Computed values

crystal; symmetry; method; avg. 1NN shell distance (Cu site) [Å]
Cu4SnSiO8; C2/m; PBEsol; 2.037
Cu2H; C2/m; PBE; 1.908